{"compound": "CH3N adsorption on Ru/Si-terminated CsCl-type RuSi(110)", "method": "rev-vdW-DF2", "remark": "this method missed its lab check", "formation energy (against CH4(g), NH3(g) and H2(g)) [eV]": 0.58}